We ran r²SCAN on yttrium and niobium co-doped ZrO$_{2}$, monoclinic P21/c polymorph, 6.25% and 6.25% of cation sites respectively (clamped to the polar phase's (001) plane at 0% biaxial strain, in its own lowest orientation, one quasi-random Zr28Y2Nb2O64 cell) (remark: not checked against measurements) and found that its min(a$_{pc}$, b$_{pc}$, c$_{pc}$) is 5.080 Å, its intermediate pseudo-cubic cell parameter is 5.293 Å and its longest edge of the pseudocubic cell is 5.311 Å.

When antipolar orthorhombic (Pbca) Hf0.5Zr0.5O2 with Al on 3.12% of the cation sites and F on 1.56% of the anion sites (stress-free, one quasi-random Zr16Hf15AlO63F cell) is calculated with GGA-PBEsol (remark: not checked against measurements), the min(a$_{pc}$, b$_{pc}$, c$_{pc}$) is 5.000 Å, the intermediate pseudo-cubic cell parameter is 5.053 Å and the longest edge of the pseudocubic cell is 5.225 Å.

We ran LDA on antipolar orthorhombic (Pbca) HfO$_{2}$ with W on 12.5% of the cation sites and charge-compensating vacancies on 6.25% of the cation sites (stress-free, one quasi-random Hf26W4O64 cell) (remark: not checked against measurements) and found that its min(a$_{pc}$, b$_{pc}$, c$_{pc}$) is 4.915 Å, its intermediate pseudo-cubic cell parameter is 4.996 Å and its longest edge of the pseudocubic cell is 5.155 Å.

We ran HSE06 on tetragonal (P42/nmc) Hf0.25Zr0.75O2 with Ca on 3.12% of the cation sites and compensating vacancies on 1.56% of the O sites (stress-free, one quasi-random Zr24Hf7CaO63 cell) (remark: not checked against measurements) and found that its min(a$_{pc}$, b$_{pc}$, c$_{pc}$) is 5.082 Å, its intermediate pseudo-cubic cell parameter is 5.082 Å and its longest edge of the pseudocubic cell is 5.188 Å.